Task: estimate the RPBE//rev-vdW-DF2 result for O(ads) on Ir(211) predosed with O to 3.7 atoms per nm² (surface cell area 1.09 nm²) (remark: the same calculation in rev-vdW-DF2 missed its lab check on clean surfaces).
Answer: ΔEf [H2O(g)/H2(g) reference] 1.23 eV and coverage-induced change in adsorption energy from the clean surface (positive if weaker) 1.16 eV

Q: What does RPBE//rev-vdW-DF2 give for CH3C(O)NC on Rh(111) (remark: the same calculation in rev-vdW-DF2 missed its lab check)?
A: The formation energy w.r.t. CH4(g) + NH3(g) + H2O(g) + H2(g) is 4.65 eV.

Q: What does rev-vdW-DF2 give for AlH(CH3)2F adsorbed on Al-terminated Al3Ti(110) (remark: this method missed its lab check)?
A: The formation energy referenced to solid Al and gas-phase CH4, HF and H2 is -1.53 eV.

Q: What does optB88-vdW//rev-vdW-DF2 give for Nb(CH3)* on Si-terminated NbSi2(10-12) (remark: the same calculation in rev-vdW-DF2 missed its lab check)?
A: The ΔEf (vs. Nb(s), CH4(g), H2(g)) is 0.33 eV.